Computed values

[PBEsol] α-cristobalite SiO2(101) slab bearing 4.9 single silanols (≡Si-OH) per square nanometer of surface, band of the symmetric C-H stretch of CH3 bonded to Si (3 modes per cell) at the reacting site before the step O-SiMe3* + MgCp2 → O-Mg(C5H5)* + Si(C5H5)Me3 (earlier: SiMe3(NMe2) binds at O-H and loses NMe2 as HNMe2), slab model with a cell area of 1.6 nm² (remark: not checked against measurements; rough, from few k-points): infrared intensity (per cell, summed over both in-plane directions) = 6.9 km/mol